Formula, Symmetry, Case, Functional, Remark, Result
polar o-ZrO2 with 6.25% of the cations replaced by Ce, -, "(111) growth plane, -3% biaxial strain, disorder represented by a single quasi-random Zr30Ce2O64 supercell", r²SCAN, not checked against measurements, mean static k value at fixed strain 26.8; through-thickness static dielectric constant at fixed strain 28.4; mean optical dielectric constant 5.17; clamped static relative permittivity along a (long axis) 21.5; strain-clamped static dielectric constant ε_bb 26.8; static dielectric constant along the polar c axis at fixed strain 32.1
pristine (100) surface of TiN, -, "reaction GaMe3 → C3H8Ga* + H* (by C-H scission, with the H going to the surface's N; GaMe3 = trimethylgallium), lateral cell area: 1.16 nm²", rev-vdW-DF2//r2SCAN+rVV10, r2SCAN+rVV10 missed its lab check on barriers, reaction barrier from the adsorbed state 1.31 eV; E_TS − E(separated reactants) 0.09 eV
reaction 3 RhF6(g) + 17/4 Si2H6(g) → Rh3Si4(s) + 9/2 SiF4(g) + 51/4 H2(g), -, -, r2SCAN+rVV10//rev-vdW-DF2, "this method missed its lab check, putting depositions too far uphill", ΔE_el for the reaction -53.23 eV; Gibbs free energy of reaction at 200 °C and 1 bar partial pressure of each gas -58.29 eV; Gibbs free energy of reaction at 300 °C and 1 bar partial pressure of each gas -59.25 eV; Gibbs free energy of reaction at 400 °C and 1 bar partial pressure of each gas -60.23 eV
low-density non-crystalline InGaZnO4 (mass density 5.24 g/cm³), -, "In atom (neighbours O at 2.12, 2.13, 2.14, 2.17 and 2.20 Å; nearest metal In at 3.23 Å; 3.73 Å from the defect) at an O vacancy (charge +1; the missing O was bonded to 2 Ga and 1 Zn; nearest metals Ga at 1.8 Å, Zn at 2.1 Å, Ga at 2.5 Å, In at 3.4 Å and In at 3.7 Å)", HSE06 on r2SCAN geometries, a learned potential made the glass; this form is never the stable one in HSE06, s contribution to the local spin moment in the PAW sphere 0.002 electrons; p-projected spin density integrated over the atomic PAW sphere 0.000 electrons; local d spin magnetization in the PAW sphere 0.000 electrons
the gas-phase dissociative electron attachment e⁻ + CoBr(CO)2 → Co(CO)2⁻ + Br, -, -, ωB97M-V//ωB97X-D3(BJ), not checked against measurements; a ground state's spin is unsure; spin-contaminated, thermochemical threshold E_th(0 K) 2.66 eV
amorphous SiO2 with 4.1 OH per nm², -, "reaction O-H* + Ru(EtCp)2 → O-Ru(EtCp)* + EtCpH (Ru(EtCp)2 = bis(ethylcyclopentadienyl)ruthenium) at a full inhibitor layer of trimethoxy(phenyl)silane (bound by SiPh(OMe)3 + H* → SiC8H11O2* + CH4O; 2.1 per nm²), less one molecule per cell,, 1.45 nm² cell, gas at 10 Pa", transition-state theory on optB88-vdW//r2SCAN+rVV10, "not checked against measurements; one patch of a glass that a learned potential made; the product can fall back, so it assumes a further step that takes 1 s; the reference layer relaxed to a lower form; the slab has a lower form; with estimated vibrations", "common logarithm of the net per-site reaction rate in s⁻¹ at 150 °C, competition from other reactions ignored -13.4; common logarithm of the net per-site reaction rate in s⁻¹ at 250 °C, competition from other reactions ignored -13.5; common logarithm of the net per-site reaction rate in s⁻¹ at 350 °C, competition from other reactions ignored -12.8"
InP, F-43m, "under a constant hydrostatic tension of 2 GPa, in shear on (111) along [11-2], other stresses relaxed, stress and strain counted from the hydrostatic state", r²SCAN, -, strain enthalpy at 1.4% shear strain 0.4 meV/atom; strain enthalpy at 3.5% shear strain 2.7 meV/atom; strain enthalpy at 7% shear strain 10.3 meV/atom; strain enthalpy at 10.5% shear strain 22.3 meV/atom; strain enthalpy at 14% shear strain 38.3 meV/atom; strain enthalpy at 17.5% shear strain 57.6 meV/atom
amorphous oxide with a metal composition of In:Ga:Zn = 2:1:1, -, "O atom (bonded to 3 In at 2.04 to 2.11 Å), quenched structure 6, no defects", HSE06 on r2SCAN geometries, such values missed their lab check; a learned potential made the glass, ¹⁷O quadrupolar coupling constant C_Q 5.36 MHz
"Si(100)-(2×1) with two H per dimer, one on each dimer atom", -, "reaction Si-H* + B2H6 → Si-B2H5* + H2, lateral cell area: 1.18 nm²", r2SCAN+rVV10, this method missed its lab check on barriers; a lower path may exist; other bonds change too, reaction barrier from the adsorbed state 1.44 eV; E_TS − E(separated reactants) 1.26 eV
non-crystalline In-Zn oxide of metal composition In:Zn = 5:1, -, "O atom (bonded to 3 In at 2.06 to 2.27 Å), quenched structure 2, no defects", LAK on r2SCAN geometries, such values missed their lab check; a learned potential made the glass, ¹⁷O quadrupolar coupling constant C_Q 4.87 MHz
4H-CSi, -, "F interstitial next to an Al substitutional on Si, 4H polytype, charge 0, Cs symmetry, local vibrational mode: the 3rd highest of 4, mostly of atoms other than the defect's F and Al, in a phonon gap", r²SCAN, -, mode KE fraction on one C (2.36 Å from defect Al) 0.59; mode KE fraction on one Si (2.64 Å from defect Al) 0.06; mode KE fraction on one C (1.96 Å from defect Al) 0.04; mode KE fraction on one C (1.92 Å from defect Al) 0.03; mode KE fraction on one C (1.93 Å from defect Al) 0.03
the reaction HCHO* → CH2* + O* on Sc/Si-terminated ScSi(010) (axes c < a < b), -, -, rev-vdW-DF2, -, "C-O bond length in the transition state (breaking bond) 2.00 Å; transition-state imaginary-mode wavenumber with immobile slab atoms, sign dropped 528 cm⁻¹; net adsorbate charge at the transition state from Bader analysis -1.54 e; zero-point vibrational energy correction to the forward reaction barrier -0.07 eV"
the gas-phase abstraction Hf(CH3O)4 + H → Hf(CH3O)3(HCHO) + H2, -, -, transition-state theory with Eckart tunneling on PBE0-D3(BJ)//ωB97X-D3(BJ), not checked against measurements, log10(k_∞/cm³ molecule⁻¹ s⁻¹) at 100 °C -10.6; log10(k_∞/cm³ molecule⁻¹ s⁻¹) at 200 °C -10.4; log10(k_∞/cm³ molecule⁻¹ s⁻¹) at 300 °C -10.2; log10(k_∞/cm³ molecule⁻¹ s⁻¹) at 400 °C -10.0
elementary step SiH2CH2CHCH2* → CH2CHCH2* + SiH2* on Ni-terminated δ-phase Ni2Si(100) (b < a < c setting), -, -, RPBE//rev-vdW-DF2, not checked against measurements, "surface reaction energy ΔE, each adsorbate in its own cell 0.44 eV"
MnP-type NiSi(010) with one C adatom per surface cell, -, simulation cell covering 114 Å² of surface, r2SCAN + Boltzmann transport, this method missed its lab check on pure metals, "non-specularity 1 − p of electron scattering (0 if specular) 0.795; Δρ·d per surface, thick-film limit, averaged over current directions 17.23 μΩ cm nm; surface-scattering contribution to the resistivity–thickness product per surface, thick-film limit, current along [100] 13.83 μΩ cm nm; surface-scattering contribution to the resistivity–thickness product per surface, thick-film limit, current along [001] 20.64 μΩ cm nm; defect cross-section for diffuse scattering 45.7 Å²; Δ(ρt)/n_d with n_d in nm⁻² (clean surface as reference) 9.92 μΩ cm nm"
"p(2×1)-O/Mo(110) (0.5 ML, threefold hollow)", -, "C atom (bonded to 3 H and In; C-In 2.22 Å) of intact adsorbed InMe3, coverage = 0.89/nm2", r2SCAN+rVV10, "at best metastable, as a reacted form is lower", distance from C to its nearest bonded H neighbour 1.09 Å; maximum bond distance r_max(C–H) 1.12 Å; height above the topmost non-hydrogen atom of the adsorbate-free surface 1.9 Å